Computed values

compound & case & method & remark & result \\
\hline
a-SiO$_2$ with a surface OH coverage of 4.1 per nm² & reaction Si(OH)(OtBu)3 → C12H27O4Si* + H* (by O-H scission, and then H2O leaves to the gas; Si(OH)(OtBu)3 = tris(tert-butoxy)(hydroxy)silane) at a full inhibitor layer of (dimethylamino)trimethylsilane (bound by SiMe3(NMe2) + H* → SiC3H9* + C2H7N; 2.8 per nm²), slab cell with a surface area of 1.45 nm² & HSE06-D3(BJ)//r2SCAN+rVV10 & not checked against measurements; a higher saddle may lie on the way; an unconfirmed saddle; one patch of a glass that a learned potential made; the slab has a lower form & transition-state energy referenced to the reactants at infinite separation 2.31 eV; activation barrier relative to the adsorbed state 3.11 eV; shift of the transition-state energy by the inhibitor, inhibited less uninhibited surface, each at its best site 2.64 eV \\
clean Cu(111) surface & reaction HfCl4 → HfCl3* + Cl* at a full inhibitor layer of butanoic acid (bound by nPrCOOH → C4H7O2* + ½ H2; 6.1 per nm²), less one molecule per cell,, slab cell with a surface area of 1.48 nm² & optB88-vdW//r2SCAN+rVV10 & not checked against measurements; the inhibitors move aside, over an unknown barrier; the top may be a constrained point on the way into the layer & transition-state energy referenced to the reactants at infinite separation 0.36 eV; shift of the transition-state energy by the inhibitor, inhibited less uninhibited surface, each at its best site 1.06 eV \\
bare TiN(100) & reaction [C3H4F3S]* + Ru(tmm)(CO)3 → [C3H4F3S]Ru(tmm)(CO)2* + CO (Ru(tmm)(CO)3 = tricarbonyl(trimethylenemethane)ruthenium) at a full inhibitor layer of CF3C2H4SH (bound by CF3C2H4SH → C3H4SF3* + ½ H2; 5.6 per nm²), less one molecule per cell,, 1.78 nm² cell & optB88-vdW//r2SCAN+rVV10 & not checked against measurements; from a constrained structure, not a true saddle & transition-state energy referenced to the reactants at infinite separation 3.93 eV \\
a-HfO$_2$ with a surface OH coverage of 6.7 per nm² & reaction O-H* + InMe3 → O-InMe2* + CH4 (InMe3 = trimethylindium) at a full inhibitor layer of (dimethylamino)trimethylsilane (bound by SiMe3(NMe2) + H* → SiC3H9* + C2H7N; 2.5 per nm²), less one molecule per cell,, slab cell with a surface area of 1.19 nm² & optB88-vdW//r2SCAN+rVV10 & not checked against measurements; one patch of a glass that a learned potential made & transition-state energy referenced to the reactants at infinite separation -0.39 eV; activation barrier relative to the adsorbed state 0.83 eV; shift of the transition-state energy by the inhibitor, inhibited less uninhibited surface, each at its best site 0.35 eV; energy change of reaction from isolated reactants to adsorbed products -1.20 eV; reaction energy from the separated reactants to the separated products -2.02 eV \\
clean W(110) surface & reaction [C2H5O]* + MoO2Cl2 → Cl* + [C2H5O]MoO2Cl* at a full inhibitor layer of ethanol (bound by EtOH → C2H5O* + ½ H2; 6.7 per nm²), less one molecule per cell,, slab cell with a surface area of 1.48 nm² & r2SCAN+rVV10 & not checked against measurements; the reference layer relaxed to a lower form; the top may be a constrained point on the way into the layer & transition-state energy referenced to the reactants at infinite separation -0.73 eV \\
bare Ru(0001) & reaction Ru(tmm)(CO)3 → Ru(tmm)(CO)2* + CO* (Ru(tmm)(CO)3 = tricarbonyl(trimethylenemethane)ruthenium) at a full inhibitor layer of p-toluidine (bound by toluidine → C7H8N* + ½ H2; 1.9 per nm²), 1.57 nm² cell & r2SCAN+rVV10 & not checked against measurements; from a constrained structure, not a true saddle; the inhibitors move aside, over an unknown barrier; the top may be a constrained point on the way into the layer & transition-state energy referenced to the reactants at infinite separation 0.73 eV; shift of the transition-state energy by the inhibitor, inhibited less uninhibited surface, each at its best site 4.67 eV \\